Computed values

We ran DFT-PBEsol on trigonal Zn₂TlCsP₂ (P3̄m1, No. 164) and found that its bulk modulus K is 44 GPa.
We ran PET-OMat-S (machine-learned potential) on tetragonal CuCo₈ (I4/mmm, No. 139) and found that its bulk modulus K is 174 GPa.
When rhombohedral Al₃Ga₄Sb₄As₃ (R3m, No. 160) is calculated with PET-OMAD-S (machine-learned potential), the bulk modulus K is 54 GPa.
We ran DFT (r2SCAN) on Co2TaAl (P4/mmm) (on the lattice of Ti2TaAl) and found that its bulk modulus K is 42 GPa.
We ran optB88-vdW on tetragonal Pd₅TiSi (P4/mmm, No. 123) and found that its bulk modulus K is 173 GPa.
When Cs2PdF6 (Fm-3m) (on the lattice of Fr2PdF6) is calculated with PET-MAD-S 1.6 (machine-learned potential), the bulk modulus K is 18 GPa.
We ran MACE-MPA-0 (machine-learned potential) on tetragonal Al₃CuP₂Se₂ (P4̄m2, No. 115) and found that its bulk modulus K is 75 GPa.
We ran PET-OMAD-S (machine-learned potential) on orthorhombic Al₃Ga₂Sc₃As₈ (Cmm2, No. 35) and found that its bulk modulus K is 63 GPa.